According to r²SCAN, YScCTe [P-3m1] has a ΔE_f of -1.03 eV/atom.
At the r²SCAN level, Mg16Al13 [Cm] shows a resistivity–mean free path product along the worst axis of 21.5 ×10⁻¹⁶ Ω m².
At the r²SCAN level, NaCuPO4 [P21/c] shows a valence-band hole effective mass at an angle of 14° to the reciprocal axis c* of 2.6 m₀, a hole effective mass along [010] of 4.0 m₀ and a m_h at 14° to [100] of 5.0 m₀.
At the r²SCAN level, TlCuZrSe3 [Cmcm] shows a minimum copper–selenium bond distance d_min of 2.41 Å, a minimum zirconium–selenium bond distance d_min of 2.72 Å and a minimum thallium–selenium bond distance d_min of 3.31 Å.
According to r²SCAN, V4Si2CN [P-3m1] has an ε″ (interband, 0.5 eV) of 63, an ε″ (interband, 0.75 eV) of 40, an ε″ (interband, 1 eV) of 49, an ε″ (interband, 1.25 eV) of 46, an ε″ (interband, 1.5 eV) of 28 and an ε″ (interband, 2 eV) of 19.
At the r²SCAN level, AgZn8Ga6 [R-3] shows a cell volume per atom of 16.9 Å3/atom.
According to r2SCAN shifted to the HSE06 gap, Ba2BiPdO6 [C2/m] has a calculated onset energy in excess of the band gap E_g of 0.17 eV, an optical absorption edge at 10 μm⁻¹ (direct transitions only) of 1.91 eV, a direct optical absorption coefficient α at λ = 589 nm of 24 per μm and an ideal solar conversion efficiency of a 0.5 micron thick PV cell without phonon-assisted absorption of 25.5 %.
At the r2SCAN with spin–orbit coupling level, Mo2O3(PO4)2 [Pnma] shows a spin-orbit-induced spin splitting in the valence band of 0.00 meV, an α (VB spin splitting) of 0.00 eV Å, a conduction band spin-splitting energy of 0.00 meV and a conduction-band spin-splitting constant α of 0.00 eV Å.